{"formula": "In8N3As5", "sg": "I-4m2", "case": "neutral As-site vacancy (site 1 of 2), 32-atom simulation cell", "xc": "HSE06", "density of electronic states g(E) within roughly 0.4 eV on either side of the Fermi level [states/eV per atom]": 0.100}